RbK₂TeH [P4/mmm, tetragonal], As incorporated on the Te sublattice (As_Te), 1 of 8 replaced; revPBE0 (remark: doubtful); computed max. energy gap near E_F: 2.006 eV
Tl₂RuCl₂Br₄ [C2/m, monoclinic]; SevenNet-l3i5 (machine-learned potential); volume: 30.8 Å³/atom
Ag₂Cr₃TaS₈ [R3̄m, rhombohedral], neutral Cr vacancy (V_Cr), 28 atoms per supercell, pure elements as reference; HSE06 hybrid DFT (remark: doubtful: it includes the strain energy of another functional's geometry); defect formation enthalpy ΔH_f: 5.44 eV
Cs₂TlVSe₄ [I4̄2m, tetragonal]; DFT (PBEsol); electron effective mass m*: 1.28 mₑ
Pb₇SnSe₃Te₅ [P1, triclinic], Sb incorporated on the Pb sublattice (Sb_Pb) (site 2 of 7), 1 of 14 replaced; r2SCAN meta-GGA; substitutional energy: 1.70 eV
ordered Ge₀.₇₅Si₀.₂₅ [P2₁/m, monoclinic], neutral Ge vacancy (V_Ge) (site 3 of 3), 32-atom supercell; r2SCAN meta-GGA; average outward displacement of the defect's nearest neighbors: -0.320 Å; largest atomic shift in the host crystal: 0.329 Å
MgCu₂SiSe₄ [I4̄2m, tetragonal]; DFT (PBEsol) (remark: doubtful); ε_s: 10.7
Hf₄NbMoN₆ [Amm2, orthorhombic]; HISS+SOC; computed bandgap: 0.00 eV
TaMo₂Si₆(100) [C2/m, monoclinic], 11.8 Å thick layer; r2SCAN meta-GGA; work function Φ: 4.90 eV
MgGaAlO₄ [Cm, monoclinic], Pb incorporated on the Al sublattice (Pb_Al) (6-fold site), 1 of 8 replaced; r²SCAN+rVV10; total spin moment m_s of the cell: 1 μB; maximum local spin moment: 0.188 μB
Ti₃GaO(110) [Cmcm, orthorhombic], 5.9 Å thick layer; SG4 (remark: doubtful: it includes the strain energy of another functional's geometry); specific surface energy: 2.24 J/m2
ordered Ge₂.₅Si₁.₅C(100) [Imm2, orthorhombic], 7.2 Å thick layer; DFT-LDA; work function Φ: 4.51 eV
Ca₃Ni₂Sn₄(010) [C2/m, monoclinic], 9.1 Å thick layer; HSE06 hybrid DFT; density of states within about 0.2 eV of the Fermi energy: 0.445 states/eV per atom
BaMg2MnSe4 [P21/m], neutral Mn vacancy, 32-atom cell, from the pure elements; PET-OMat-S (machine-learned potential); defect formation enthalpy ΔH_f: 1.08 eV
YPb2SbO6 [C2/m], Ba substituting for Y, 1 in 4; r2SCAN meta-GGA; cell parameter a: 10.05 Å; b-axis length: 5.867 Å; cell length c: 6.038 Å; mean dopant–neighbour distance over the 6 closest atoms: 2.515 Å; ΔV/V (per-atom volumes): 3.127 %
SrScPt2Zn [I-4m2], (100) surface, 6.3 Å film; r²SCAN+SOC; work function Φ: 3.52 eV